Simulation summary

With HSE06, we obtain for S vacancy in MgIn2S4 in Fd-3m (remark: further charges may be stable) a (0/+2) transition level above the valence band of 2.04 eV and a (0/+2) transition level below the conduction band of 0.71 eV. With HSE06, we obtain for Se vacancy in AgIn5Se8 in P-42m (site 4n at 0.28 0.28 0.88) a (0/+2) transition level above the valence band of 0.19 eV and a (0/+2) transition level below the conduction band of 0.99 eV. Calculations on Mg on Al's site in InAlN2 in Pna21 (in equilibrium with the phases into which the crystal would decompose) with r2SCAN with HSE06 band edges (remark: further charges may be stable) yield a defect formation energy ΔHD,q (q = 0, EF = EV) of 2.03 eV and a defect formation energy ΔHD,q (q = -1, EF = EV) of 2.74 eV. Calculations on the (O_N + C_N) complex in gallium nitride (GaN) with HSE06 (remark: shallow levels aren't counted) yield an upper limit of the stable charge-state range of 1 e and a lowest charge at which the defect is stable of 0 e.